Calculated properties

compound & space group & theory & total magnetic moment per atom [μB/atom] \\
\hline
Cu2InGaS4 & No. 121 & DFT (r2SCAN) & 0.00 \\